First-principles data

[rev-vdW-DF2] Ti(CH₃)Cl₃ adsorbed on Al-terminated γ-TiAl(110) precovered with 8.8 Cl per nm², 1.37 nm² cell (remark: the surface itself rearranges; the layer rearranges into a lower form than its reference; an adsorbed state may be short-lived; the search may have missed a lower arrangement of the layer; may include a further rebuilding of the surface; the layer is metastable): length of the Ti–C bond in the adsorbed state = 2.04 Å, length of the C–H bond in the adsorbed state = 1.10 Å, max. Ti-Cl bond length (adsorbate) = 2.21 Å